Simulation summary

Within GGA-PBEsol, PtY₃Mg₃Si₂ [P6̄2m] (remark: without LO-TO splitting) is found to have a highest Γ-point phonon frequency of 320 cm⁻¹. Within SevenNet-0 (machine-learned potential), TiGaSi [Cmcm] (remark: without LO-TO splitting) is found to have a highest Γ-point phonon frequency of 317 cm⁻¹. monoclinic Ag₂CO₃ (at 10 GPa) was studied in GGA-PBEsol (remark: without LO-TO splitting), where its highest Γ-point phonon frequency equals 1550 cm⁻¹. TiSnPtS6 [R3] (-1.2% biaxial strain in the (0001) plane) was studied in SevenNet-0+D3(BJ) (machine-learned potential) (remark: doubtful: it relaxed to a cell whose proportions differ from the given one's by over 8%; without LO-TO splitting), where its highest Γ-point phonon frequency equals 336 cm⁻¹. Within PET-OMAD-S (machine-learned potential), Zn₃Ag₂Mg [P6/mmm] (remark: without LO-TO splitting) is found to have a highest Γ-point phonon frequency of 270 cm⁻¹. NbAlMg₄O₈ [F4̄3m] was studied in r²SCAN (remark: without LO-TO splitting), where its highest Γ-point phonon frequency equals 850 cm⁻¹. Within GGA-PBEsol, PbCdNa₂ [F4̄3m] (remark: without LO-TO splitting) is found to have a highest Γ-point phonon frequency of 171 cm⁻¹. Li₃SbSe₄ [I4̄2m] was studied in r²SCAN (remark: without LO-TO splitting), where its highest Γ-point phonon frequency equals 355 cm⁻¹.